Computed values

Calculations on MgMoN2 (P63/mmc) (+2% uniaxial strain along [0001], other dimensions held) with r2SCAN meta-GGA yield an elastic strain energy of 6.324 meV atom⁻¹ and a stress along the uniaxial loading direction (positive for tension) of 10.66 GPa.
With MACE-MPA-0 (machine-learned potential), we obtain for Sc3Te2Se (P-3m1) (uniaxial strain ε = -4.5% along [0001]) an elastic strain energy of 8.140 meV atom⁻¹ and a stress along the uniaxial loading direction (positive for tension) of -2.385 GPa.
With rVV10, we obtain for HfTi4S10 (C2/m) (ε_biax = -1.6% in the (001) plane) an elastic strain energy of 3.493 meV atom⁻¹ and an average in-plane stress (tensile positive) of -1.712 GPa.
Calculations on CaPd2AsP3 (Imm2) (ε_biax = +2.4% in the (001) plane) with PET-OMat-S (machine-learned potential) yield an elastic strain energy of 9.924 meV atom⁻¹ and an average in-plane stress (tensile positive) of 3.105 GPa.
With r2SCAN meta-GGA, we obtain for BaScGeF (P4/nmm) (+2% biaxial (110) strain at constant perpendicular cell length) an elastic strain energy of 6.095 meV atom⁻¹ and an average in-plane stress (tensile positive) of 1.844 GPa.
Calculations on tungstenite (WS2) (P63/mmc) (uniaxial strain ε = -4.5% along [1-100]) with rev-vdW-DF2 yield an elastic strain energy of 28.93 meV atom⁻¹ and a stress along the uniaxial loading direction (positive for tension) of -11.60 GPa.
With DFT (PBEsol), we obtain for rutile SnO2 (+2.4% uniaxial deformation along [100], cell otherwise fixed) an elastic strain energy of 4.861 meV atom⁻¹ and a stress along the uniaxial loading direction (positive for tension) of 5.236 GPa.
Calculations on Mg3V2O8 (Cmce) (ε_biax = +0.5% in the (100) plane) with r2SCAN+rVV10 yield an elastic strain energy of 0.443 meV atom⁻¹ and an average in-plane stress (tensile positive) of 1.301 GPa.
With PET-OMAD-S (machine-learned potential), we obtain for anosovite-type Ta3N5 (ε_biax = +2.25% in the (010) plane) an elastic strain energy of 16.66 meV atom⁻¹ and an average in-plane stress (tensile positive) of 9.172 GPa.
Calculations on In3AlAs4 (P3m1) (ε_biax = +0.75% in the (0001) plane) with r2SCAN meta-GGA yield an elastic strain energy of 1.255 meV atom⁻¹ and an average in-plane stress (tensile positive) of 0.978 GPa.
Calculations on In3Ga3P4Sb2 (P3m1) (+1.5% [11-20]/[1-100] shear strain) with r2SCAN+rVV10 yield an elastic strain energy of 0.679 meV atom⁻¹ and a stress in shear of 0.568 GPa.
With PET-MAD-S 1.6 (machine-learned potential), we obtain for PdAu2Sn4 (R-3m) (+1% uniaxial strain along [0001]) an elastic strain energy of 0.675 meV atom⁻¹ and a stress along the uniaxial loading direction (positive for tension) of 0.901 GPa.
Calculations on In3Ga2P3As2 (Imm2) (+2% biaxial strain in the (001) plane, other dimensions held) with DFT (PBEsol) yield an elastic strain energy of 8.621 meV atom⁻¹ and an average in-plane stress (tensile positive) of 2.726 GPa.
With PET-OMAD-S (machine-learned potential), we obtain for Ga2S2Te (I41md) (uniaxial strain ε = +1.5% along [100]) an elastic strain energy of 1.121 meV atom⁻¹ and a stress along the uniaxial loading direction (positive for tension) of 0.943 GPa.
With r2SCAN meta-GGA, we obtain for Hg5Se4Te (R3m) (uniaxial strain ε = +1.2% along [0001]) an elastic strain energy of 0.767 meV atom⁻¹ and a stress along the uniaxial loading direction (positive for tension) of 0.670 GPa.
Calculations on zinc-blende ZnS (F-43m) (+2% uniaxial deformation along [001], cell otherwise fixed) with Stillinger-Weber (force field) yield an elastic strain energy of 2.373 meV atom⁻¹ and a stress along the uniaxial loading direction (positive for tension) of 1.866 GPa.
With r2SCAN+D4, we obtain for KAgO2 (C2/c) (ε_biax = +1.5% in the (001) plane) an elastic strain energy of 1.428 meV atom⁻¹ and an average in-plane stress (tensile positive) of 0.764 GPa.
Calculations on chalcopyrite CuGaTe2 (uniaxial strain ε = -3% along [110]) with r2SCAN meta-GGA yield an elastic strain energy of 6.185 meV atom⁻¹ and a stress along the uniaxial loading direction (positive for tension) of -2.446 GPa.
Calculations on PtS2 (R-3m) (ε_biax = -3.6% in the (0001) plane) with r2SCAN+D3(BJ) yield an elastic strain energy of 35.97 meV atom⁻¹ and an average in-plane stress (tensile positive) of -8.361 GPa.
Calculations on CsTiO6Cl (P312) (ε_biax = +1.2% in the (0001) plane) with r2SCAN-L yield an elastic strain energy of 2.693 meV atom⁻¹ and an average in-plane stress (tensile positive) of 2.642 GPa.
With SCAN+rVV10, we obtain for orthorhombic perovskite LaScO3 (+1.6% biaxial (001) strain at constant perpendicular cell length) an elastic strain energy of 7.429 meV atom⁻¹ and an average in-plane stress (tensile positive) of 5.707 GPa.
Calculations on SnS2 (R-3m) (ε_biax = +1.6% in the (0001) plane) with rev-vdW-DF2 yield an elastic strain energy of 4.695 meV atom⁻¹ and an average in-plane stress (tensile positive) of 1.970 GPa.
Calculations on Sr3InO (Pm-3m) (+2% biaxial (001) strain at constant perpendicular cell length) with SevenNet-l3i5 (machine-learned potential) yield an elastic strain energy of 5.830 meV atom⁻¹ and an average in-plane stress (tensile positive) of 1.535 GPa.
Calculations on Ag2PbBr4 (C2/m) (+1.5% biaxial strain in the (010) plane) with GFN1-xTB (tight binding) (remark: doubtful: it relaxed to a cell whose proportions differ from the given one's by over 8%) yield an elastic strain energy of 1.442 meV atom⁻¹ and an average in-plane stress (tensile positive) of 0.501 GPa.
With GFN1-xTB (tight binding), we obtain for Si (Ia-3) (ε_biax = -0.8% in the (001) plane) an elastic strain energy of 1.205 meV atom⁻¹ and an average in-plane stress (tensile positive) of -1.239 GPa.
With rigid-ion Morse (force field), we obtain for BaAl2O4 (Ama2) (ε_biax = -1% in the (001) plane) an elastic strain energy of 1.541 meV atom⁻¹ and an average in-plane stress (tensile positive) of -1.713 GPa.
Calculations on Nowotny–Juza LiZnN (uniaxial strain ε = -1% along [111]) with SCAN yield an elastic strain energy of 0.701 meV atom⁻¹ and a stress along the uniaxial loading direction (positive for tension) of -2.157 GPa.
With PET-OMAD-S (machine-learned potential), we obtain for Y3AlN (Pm-3m) (ε_biax = -0.8% in the (111) plane) an elastic strain energy of 1.785 meV atom⁻¹ and an average in-plane stress (tensile positive) of -1.685 GPa.
With r2SCAN+D3(BJ)-ATM, we obtain for In3Al2Sb2As3 (R3m) (uniaxial strain ε = +2% along [1-100]) an elastic strain energy of 2.712 meV atom⁻¹ and a stress along the uniaxial loading direction (positive for tension) of 1.558 GPa.
With CHGNet 0.3.0 (machine-learned potential), we obtain for Ba2MgInZn2Ga4 (C222) (ε_biax = -1.5% in the (001) plane) an elastic strain energy of 1.058 meV atom⁻¹ and an average in-plane stress (tensile positive) of -0.433 GPa.
With DFT (PBEsol), we obtain for Cs2Cd2SnTe4 (C2/m) (uniaxial strain ε = -3% along [100]) an elastic strain energy of 3.952 meV atom⁻¹ and a stress along the uniaxial loading direction (positive for tension) of -1.157 GPa.
Calculations on CsClF6 (R-3) (ε_biax = -1.6% in the (0001) plane) with r2SCAN+D3(BJ)-ATM yield an elastic strain energy of 1.184 meV atom⁻¹ and an average in-plane stress (tensile positive) of -0.749 GPa.